r2SCAN + spin-orbit coupling predicts that La2GeS5 in P2_1/c has a valence-band spin splitting of 0.00 meV, a valence-band spin-splitting coefficient α of 0.00 eV Å, a conduction-electron spin splitting of 0.00 meV and a spin-splitting parameter α of the conduction band of 0.00 eV Å.

r2SCAN + spin-orbit coupling predicts that TiPb15O17 in Pmm2 has a valence-band spin splitting of 0.00 meV, a conduction-electron spin splitting of 15 meV and a spin-splitting parameter α of the conduction band of 0.45 eV Å.

r2SCAN + spin-orbit coupling predicts that SnMgPb2Cl8 in P2/m has a valence-band spin splitting of 0.00 meV, a valence-band spin-splitting coefficient α of 0.00 eV Å, a conduction-electron spin splitting of 0.00 meV and a spin-splitting parameter α of the conduction band of 0.00 eV Å.

r2SCAN + spin-orbit coupling gives PaCuPb2S5 in Cmc2_1 a valence-band spin splitting of 0.00 meV, a conduction-electron spin splitting of 27 meV and a spin-splitting parameter α of the conduction band of 0.21 eV Å.

r2SCAN + spin-orbit coupling predicts that PbCsSbBr6 in P312 has a valence-band spin splitting of 45 meV and a conduction-electron spin splitting of 0.00 meV.

r2SCAN + spin-orbit coupling predicts that Cs2KLuCl6 in Fm-3m has a valence-band spin splitting of 0.00 meV, a valence-band spin-splitting coefficient α of 0.00 eV Å, a conduction-electron spin splitting of 0.00 meV and a spin-splitting parameter α of the conduction band of 0.00 eV Å.

r2SCAN + spin-orbit coupling predicts that BeAg2SiSe4 in I-4 has a valence-band spin splitting of 42 meV, a valence-band spin-splitting coefficient α of 0.47 eV Å and a conduction-electron spin splitting of 0.00 meV.

r2SCAN + spin-orbit coupling gives AlBiCa2O6 in P2_1/c a valence-band spin splitting of 0.00 meV, a valence-band spin-splitting coefficient α of 0.00 eV Å, a conduction-electron spin splitting of 0.00 meV and a spin-splitting parameter α of the conduction band of 0.00 eV Å.

r2SCAN + spin-orbit coupling predicts that Ac2LaRb3Te6 in C2/m has a valence-band spin splitting of 0.00 meV, a valence-band spin-splitting coefficient α of 0.00 eV Å, a conduction-electron spin splitting of 0.00 meV and a spin-splitting parameter α of the conduction band of 0.00 eV Å.

r2SCAN + spin-orbit coupling predicts that CdCoKH6 in P312 has a valence-band spin splitting of 86 meV and a conduction-electron spin splitting of 10 meV.

r2SCAN + spin-orbit coupling gives BaB4O6F2 in Cc a valence-band spin splitting of 0.00 meV and a conduction-electron spin splitting of 0.00 meV.

r2SCAN + spin-orbit coupling predicts that KGaS2O8 in C2/m has a valence-band spin splitting of 0.00 meV, a valence-band spin-splitting coefficient α of 0.00 eV Å, a conduction-electron spin splitting of 0.00 meV and a spin-splitting parameter α of the conduction band of 0.00 eV Å.

r2SCAN + spin-orbit coupling predicts that Na2LaCO7P in P2_1/m has a valence-band spin splitting of 0.00 meV, a valence-band spin-splitting coefficient α of 0.00 eV Å, a conduction-electron spin splitting of 0.00 meV and a spin-splitting parameter α of the conduction band of 0.00 eV Å.

r2SCAN + spin-orbit coupling predicts that Pb2Cs2Br5F in Amm2 has a valence-band spin splitting of 10 meV, a valence-band spin-splitting coefficient α of 0.43 eV Å, a conduction-electron spin splitting of 40 meV and a spin-splitting parameter α of the conduction band of 0.53 eV Å.

r2SCAN + spin-orbit coupling predicts that BeLa3SbS7 in P6_3 has a valence-band spin splitting of 0.00 meV and a conduction-electron spin splitting of 0.00 meV.

r2SCAN + spin-orbit coupling predicts that BeK4P2 in R-3m has a valence-band spin splitting of 0.00 meV, a valence-band spin-splitting coefficient α of 0.00 eV Å, a conduction-electron spin splitting of 0.00 meV and a spin-splitting parameter α of the conduction band of 0.00 eV Å.